Calculated properties

Task: estimate the r2SCAN+U result for Ca2V3O8 (#173).
Answer: per-axis rms displacement of Ca atoms from equilibrium at 298 K 0.088 Å, per-axis rms displacement of V atoms from equilibrium at 298 K 0.082 Å and per-axis rms displacement of O atoms from equilibrium at 298 K 0.089 Å

Q: What does DFT (r2SCAN) give for BaAg2O2 (#141)?
A: The per-axis rms displacement of Ag atoms from equilibrium at 298 K is 0.130 Å, the per-axis rms displacement of Ba atoms from equilibrium at 298 K is 0.110 Å and the per-axis rms displacement of O atoms from equilibrium at 298 K is 0.136 Å.